Calculated properties

Compound & Symmetry & Functional & Result \\
\hline
Y$_2$ZnNiSe$_5$ & Cmc2$_1$, #36 & r2SCAN+rVV10 & density ρ 5.78 g cm⁻³; formation energy with respect to competing phases 106 meV/atom; cohesive energy 4.57 eV/atom \\
Ca$_3$SiSe$_5$ & P$\bar{1}$, #2 & r2SCAN & density ρ 3.53 g cm⁻³; formation energy with respect to competing phases 100 meV/atom; cohesive energy 4.24 eV/atom \\
LiAuIn$_2$ & Fm$\bar{3}$m, #225 & r2SCAN+rVV10 & density ρ 9.42 g cm⁻³; formation energy with respect to competing phases 76 meV/atom; cohesive energy 2.99 eV/atom; density of states at the Fermi energy 0.25 per eV per atom \\
HfTaMoSe$_6$ & Pm, #6 & r2SCAN+rVV10 & density ρ 7.55 g cm⁻³; formation energy with respect to competing phases 68 meV/atom; cohesive energy 5.15 eV/atom; density of states at the Fermi energy 0.13 per eV per atom \\